Simulation summary

PBEsol predicts that neutral interstitial H in Li$_2$MnTeO$_6$ (C2) (relative to the pure elements, supercell of 30 atoms) has a formation energy of -0.24 eV.
PBEsol predicts that neutral interstitial Xe in Cs$_2$GeSe$_4$ (P$\bar{1}$) (relative to the pure elements, supercell of 28 atoms) has a formation energy of 1.23 eV.
HSE06 predicts that a neutral Mg vacancy in MgSc2Zn (P4/mmm) (32-atom cell, from the pure elements) (remark: doubtful: it includes the strain energy of another functional's geometry) has a formation energy of 1.73 eV.
PET-OMat-S+D3(BJ) (machine-learned potential) predicts that a neutral vacancy on the Pd sublattice in Cs$_2$PdH$_2$ (Pnnm) (relative to the pure elements, supercell of 30 atoms) has a formation energy of 0.71 eV.
PBEsol predicts that a neutral vacancy on the Ir sublattice in IrCo$_2$Ni$_3$Si$_6$ (Pmm2) (relative to the pure elements, supercell of 48 atoms) has a formation energy of 1.62 eV.
r²SCAN predicts that a neutral I vacancy (next to 2 Ag) in BaAgI3 (C2/m) (30-atom cell, from the pure elements) (remark: doubtful: it includes the strain energy of another functional's geometry) has a formation energy of 3.43 eV.
LDA gives a neutral vacancy on the Ru sublattice in Ta$_2$RuNiSi$_2$ (R3m) (relative to the pure elements, supercell of 24 atoms) (remark: doubtful: it includes the strain energy of another functional's geometry) a formation energy of 2.95 eV.
HSE06 predicts that a neutral vacancy on the C sublattice in Hf$_2$ZnC (R$\bar{3}$m) (relative to the pure elements, supercell of 28 atoms) (remark: doubtful: it includes the strain energy of another functional's geometry) has a formation energy of 3.14 eV.
LDA gives a neutral B vacancy in Ga2Al3BAs6 (Cm) (72-atom cell, from the pure elements) (remark: doubtful: it includes the strain energy of another functional's geometry) a formation energy of 1.09 eV.
r²SCAN gives a neutral vacancy on the Sb sublattice (2-fold site) in Sb$_2$SeTe$_2$ (Pnma) (relative to the pure elements, supercell of 40 atoms) (remark: doubtful: it includes the strain energy of another functional's geometry) a formation energy of 1.61 eV.
PET-MAD-S 1.6 (machine-learned potential) predicts that a neutral vacancy on the Ti sublattice (6-fold site) in Ti$_3$C$_2$As (P6$_3$/mmc) (relative to the pure elements, supercell of 48 atoms) has a formation energy of 7.35 eV.
SevenNet-0 (machine-learned potential) predicts that a neutral Pd-on-Ag antisite in ScPd$_2$AgGa$_2$ (P$\bar{3}$m1) (relative to the pure elements, supercell of 36 atoms) has a formation energy of -0.95 eV.